{"formula": "Ta2Os", "sg": "P-3m1, #164", "xc": "DFT (r2SCAN)", "ΔHf [eV/atom]": -0.21}
{"formula": "Ga2Al2AsSb3", "sg": "Fmm2, #42", "xc": "PET-OMat-S (machine-learned potential)", "ΔHf [eV/atom]": -0.20}